Q: What does DFT-PBEsol give for Cu2LiY3 [P4/mmm]?
A: The density of states within about 0.2 eV of the Fermi level is 0.715 states/eV per atom, the shear modulus (Hill average) is 29.03 GPa, the Young's modulus (Hill average) is 73.11 GPa, the elastic constant C11 is 99.20 GPa, the elastic constant C12 is 36.52 GPa and the elastic constant C13 is 34.95 GPa.

Task: estimate the LDA (VWN) result for HgSnSeTe [Pmc21].
Answer: density of states within about 0.2 eV of the Fermi level 0.325 states/eV per atom

Q: What does rev-vdW-DF2 give for GaZr2P [Cmcm]?
A: The density of states within about 0.2 eV of the Fermi level is 0.426 states/eV per atom.

Task: estimate the DFT (r2SCAN) result for CsCl-type rhodium aluminide (+1% [110] uniaxial strain).
Answer: density of states within about 0.2 eV of the Fermi level 0.269 states/eV per atom, mean Fermi velocity 5.763 10⁵ m/s, energy relative to the unstrained cell 1.205 meV/atom and uniaxial stress, positive in tension 2.909 GPa

Task: estimate the AM05 result for CuSrSi [P-6m2].
Answer: density of states within about 0.2 eV of the Fermi level 0.564 states/eV per atom, mean Fermi velocity 5.135 10⁵ m/s, Drude plasma energy (mean over directions) 4.909 eV, Drude plasma energy (in the basal plane) 5.878 eV, Drude plasma energy (along c) 1.789 eV and resistivity times mean free path, ρλ (mean over directions) 14.09 10⁻¹⁶ Ω m²

Task: estimate the DFT (r2SCAN) result for Cu6NiRh [P4/mmm].
Answer: density of states within about 0.2 eV of the Fermi level 0.697 states/eV per atom

Q: What does DFT (LDA) give for Si4C3Ge [Pmm2] (P = 12 GPa)?
A: The density of states within about 0.2 eV of the Fermi level is 0.098 states/eV per atom.

Q: What does MS-PBEl give for Al5Ag3 [P2/m]?
A: The density of states within about 0.2 eV of the Fermi level is 0.306 states/eV per atom.

Task: estimate the hybrid DFT (HSE06) result for Al3CuNiPt [P3m1] (-2.4% [1-100] uniaxial strain).
Answer: density of states within about 0.2 eV of the Fermi level 0.198 states/eV per atom and uniaxial stress, positive in tension -4.697 GPa

Task: estimate the DFT-PBEsol result for Pt3Co [R-3m].
Answer: density of states within about 0.2 eV of the Fermi level 1.124 states/eV per atom, mean Fermi velocity 4.138 10⁵ m/s, spin polarisation near the Fermi level -20.39 % and largest spin moment on one atom 1.989 μB
As measured, Pt3Co (Cu3Au type, Pm-3m) has an ordered moment of 1.64 μB (for Co, atomically ordered).

Q: What does DFT-PBEsol give for Al5Cu [P4/mmm] (remark: doubtful)?
A: The density of states within about 0.2 eV of the Fermi level is 0.337 states/eV per atom.

Task: estimate the r²SCAN+SOC result for D019 YMg3 [P63/mmc].
Answer: density of states within about 0.2 eV of the Fermi level 0.750 states/eV per atom

Task: estimate the optB86b-vdW result for Cu2As [P4/nmm].
Answer: density of states within about 0.2 eV of the Fermi level 0.365 states/eV per atom

Q: What does hybrid DFT (HSE06) give for NiAs-type CuSn [P63/mmc] ((10-10) in-plane biaxial strain of +2.4%, no out-of-plane cell relaxation) (remark: doubtful: the k-mesh, or the interpolation on it, may be too coarse)?
A: The density of states within about 0.2 eV of the Fermi level is 0.289 states/eV per atom and the mean Fermi velocity is 12.82 10⁵ m/s.

Task: estimate the rev-vdW-DF2 result for InLuY2Mg2 [P-3m1] ((0001) biaxial strain, ε = +1.5%).
Answer: density of states within about 0.2 eV of the Fermi level 0.846 states/eV per atom

Task: estimate the hybrid DFT (HSE06) result for MoSeTe [P-3m1].
Answer: density of states within about 0.2 eV of the Fermi level 0.314 states/eV per atom